DFT results

HSE06 on r²SCAN geometries predicts that an In atom (neighbours O at 2.07, 2.08, 2.14, 2.21, 2.38 and 2.38 Å; nearest metal Zn at 3.07 Å; 2.69 Å from the defect) at interstitial H (charge +1; as a hydroxyl; nearest metals Ga at 2.5 Å, Ga at 2.5 Å, In at 2.7 Å, In at 2.7 Å and In at 3.0 Å) in amorphous InGaZnO4 quenched at 3 K/ps (remark: such values missed their lab check, which had only other elements; a learned potential made the glass) has a quadrupole coupling C_Q of ¹¹⁵In of 304 MHz and a field-gradient asymmetry η of 0.28.

DFT-r2SCAN gives an In atom (bonded to 6 O; 2.69 Å from the defect) at interstitial H (charge -1; as a hydroxyl; nearest metals In at 2.6 Å, In at 2.7 Å, In at 2.8 Å, In at 2.9 Å and In at 3.0 Å) in amorphous In2O3 (remark: such values missed their lab check, which had only other elements; a learned potential made the glass; metals trap two of the electrons, and in HSE06 such forms are almost never as stable as charge +1; includes a lasting rearrangement of the glass) a quadrupole coupling C_Q of ¹¹⁵In of 153 MHz and a field-gradient asymmetry η of 0.17.

r²SCAN with semicore states gives an In atom (bonded to 5 O at 2.08 to 2.24 Å) in amorphous indium-zinc oxide (1:1 In:Zn) (non-defective cell, melt-quench realization 3) (remark: such values missed their lab check, which had only other elements; a learned potential made the glass) a quadrupole coupling C_Q of ¹¹⁵In of 320 MHz.

HSE06 on r²SCAN geometries predicts that an In atom (neighbours O at 2.16, 2.16, 2.22 and 2.34 Å; H at 1.74 Å; nearest metal In at 3.15 Å; 1.74 Å from the defect) at an O vacancy holding one H (charge +1; as H on metal; the missing O was bonded to 1 In and 2 Ga; nearest metals In at 1.9 Å, Ga at 2.4 Å, Ga at 2.7 Å, Zn at 3.2 Å and Zn at 3.3 Å) in amorphous InGaZnO_x (In/Ga/Zn molar ratio 2/1/1) (remark: such values missed their lab check, which had only other elements; a learned potential made the glass) has a quadrupole coupling C_Q of ¹¹⁵In of -425 MHz and a field-gradient asymmetry η of 0.57.

DFT-r2SCAN predicts that an In atom (bonded to 5 O at 2.11 to 2.21 Å) (the lower in coupling of 2 such) in amorphous InGaZnO_x (In/Ga/Zn molar ratio 2/3/1) (non-defective cell, melt-quench realization 2) (remark: such values missed their lab check, which had only other elements; a learned potential made the glass) has a quadrupole coupling C_Q of ¹¹⁵In of -124 MHz and a field-gradient asymmetry η of 0.67.

DFT-r2SCAN predicts that an In atom (bonded to 6 O at 2.08 to 2.46 Å) in amorphous InGaZnO_x (In/Ga/Zn molar ratio 4/2/3) (non-defective cell, melt-quench realization 2) (remark: such values missed their lab check, which had only other elements; a learned potential made the glass) has a quadrupole coupling C_Q of ¹¹⁵In of -193 MHz and a field-gradient asymmetry η of 0.86.

LAK on r²SCAN geometries gives an In atom (bonded to 5 O at 2.05 to 2.37 Å) in amorphous InGaZnO_x (In/Ga/Zn molar ratio 3/1/2) (non-defective cell, melt-quench realization 7) (remark: such values missed their lab check, which had only other elements; a learned potential made the glass) a quadrupole coupling C_Q of ¹¹⁵In of 232 MHz.

r²SCAN with semicore states predicts that an In atom (bonded to 4 O at 1.98 to 2.12 Å) in amorphous In-Ga oxide (In:Ga = 3:1) (defect-free, quenched sample 2) (remark: such values missed their lab check, which had only other elements; a learned potential made the glass) has a quadrupole coupling C_Q of ¹¹⁵In of -348 MHz.

r²SCAN with semicore states gives an In atom (bonded to 6 O at 2.12 to 2.41 Å) in amorphous InGaZnO_x (In/Ga/Zn molar ratio 10/1/1) (non-defective cell, melt-quench realization 3) (remark: such values missed their lab check, which had only other elements; a learned potential made the glass) a quadrupole coupling C_Q of ¹¹⁵In of -246 MHz.